Computed values

At the PBEsol level, InGaAs2 (Cmmm) (on the lattice of InGaSb2) shows a mean NN distance of 2.856 Å and an average first-shell bond length around the As site of 3.331 Å.

According to r2SCAN, CuLaOTe (P4/nmm) (on the lattice of CuInOTe) has a mean NN distance of 2.458 Å and a ⟨d⟩ from the La site to its 4 NNs of 2.333 Å.